{"formula": "a-Al2SiO5", "case": "reaction Al-O + HBr → Al-Br + H-O of one molecule with one Al-O bond, for one 1.75 Å Al–O linkage taken as typical, its attacked Al starting with 4 bonds to O and its outgoing O with 3 to Al at 93° and 146° to the linkage, once the molecule has reacted", "xc": "r2SCAN+rVV10", "remark": "a learned potential made the glass; other bonds change too; the molecule splits at another bond first", "distance of the departing oxygen atom from the attacked aluminum atom [angstrom]": 2.92, "Al–Br_mol distance at the attacked Al [angstrom]": 2.30, "Br(molecule)–H(transferred) distance [angstrom]": 3.81, "distance between the leaving O and the transferred H [angstrom]": 0.99}